According to r2SCAN+rVV10, ZnYGe in P63/mmc, No. 194 has an adhesion energy per unit area on MgO(001) at the r²SCAN+rVV10 level of 0.83 J/m2 and a wetting ratio with the (001) surface of MgO calculated using r2SCAN with rVV10 nonlocal correlation of 0.28.
According to r2SCAN+rVV10, double-layer CuC2NH2Br (remark: this method failed a lab check: normal stiffness) has a normal traction–separation stiffness of 47.4 GPa/nm.